SOGGA predicts that monoclinic Zr4Li in C2/m has a formation energy of 0.13 eV/atom.
DFT (PBEsol) predicts that tetragonal TiCoNiAl in P4222 has a formation energy of -0.53 eV/atom.